Calculated properties

Compound & Functional & Remark & Migration barrier of the Ru_Cu–V_Cu complex in the [1-10] direction [eV] & Migration barrier of the Ru_Cu–V_Cu complex in the [33-2] direction [eV] \\
\hline
Ru diffusion along the Σ11 (113)[1-10] symmetric tilt grain boundary in fcc Cu & RPBE & the same calculation in r2SCAN missed its lab check & 0.67 & 1.09 \\